At the MACE-MPA-0+D3(BJ) (machine-learned potential) level, the point defect V_O[0] (next to 1 Nb) in ScPb2NbO6 (space group Amm2, No. 38) (relative to the pure elements, supercell of 30 atoms) shows an E_f of 4.93 eV.

According to PBE, a (10-10)-cut slab of HfSi (hafnium monosilicide) (approx. thickness 13 Å, Al instead of the outermost Si) has a workfunction of 4.10 eV.

According to optB88-vdW, the (11-20) facet of GaAl2P3 (space group P3m1, No. 156) (thickness t = 3.9 Å) has an E_vac − E_CBM of 3.86 eV.

At the SCAN level, the (100) facet of Ga2Al3Sb5 (space group Imm2, No. 44) (thickness t = 4.4 Å) shows an ionization potential (IP) of 5.19 eV.

At the PBE level, the (010) facet of CuGaAsCl (space group Cc, No. 9) (thickness t = 11.8 Å) shows a specific surface energy of 0.18 J/m^2.

According to r2SCAN, the point defect N_O (3-fold site) in HfZr2TiO8 (space group P-42m, No. 111) (12.5% N doping) has a net spin magnetic moment per cell of 1 μ_B and a maximum local spin moment of 0.561 μ_B.

According to PBEsol, the (10-11) facet of hcp iron (thickness t = 11.2 Å) (remark: doubtful) has a workfunction of 5.11 eV. Experiment gives Fe (Im-3m) a work function of 4.81 eV.

At the PBEsol level, B8N4AsP3 (space group R3m) shows a calculated energy band gap of 0.00 eV.